WZn6 [Fm-3m] was studied in DFT-PBEsol, where its Poisson's ratio from the Hill-averaged bulk and shear moduli equals 0.294, its polycrystalline longitudinal elastic wave velocity vl equals 4.672 km s⁻¹, its polycrystalline shear wave velocity equals 2.524 km s⁻¹ and its Debye temperature derived from elastic moduli equals 335.6 K.

CmCl3 [P63/m] (+3.6% shear strain between [11-20] and [1-100]) was studied in LDA+U+SOC, where its maximum atom-resolved spin moment equals 6.421 μ_B and its largest magnitude of the atomic orbital moment μL equals 0.110 μ_B.

Rb₂NaTa₃O₉ [P3̄m1] was studied in MACE-MPA-0 (machine-learned potential), where its volume equals 13.2 A^3/atom.

Within DFT (r2SCAN), RhNi₃Cu₄ [I4/mmm] is found to have a magnetic moment of 0.27 μB/atom.

TaPb₂ [Fddd] (ε = +3% along [010], all other strain components zero) was studied in PET-OMat-S (machine-learned potential), where its E_strain equals 10.51 meV atom⁻¹ and its uniaxial tensile stress (negative in compression) equals 4.310 GPa.

Within hybrid DFT (HSE06), Ba₃SnS₄ [P4/mmm] is found to have a calculated minimum vertical band gap of 1.522 eV.

Within DFT (r2SCAN), Hf₂CS MAX phase ((0001) biaxial strain, ε = -3%) is found to have an a-axis lattice constant of 3.272 angstrom, a c-axis lattice parameter of 12.23 angstrom, a theoretical density of 11.74 g/cm³, an average nearest-neighbor distance of 2.348 angstrom, a minimum distance from C to its nearest neighbors of 2.254 angstrom and a first-shell C bond distance (max.) of 2.254 angstrom. Experimentally, unstrained Hf2CS (MAX phase, P63/mmc) has a = 3.36, c = 11.99 Å.

UReB₃ [P6₃/mmc] was studied in SevenNet-l3i5 (machine-learned potential) (remark: without LO-TO splitting), where its highest phonon wavenumber at q = 0 (without LO–TO splitting) equals 892 cm^-1.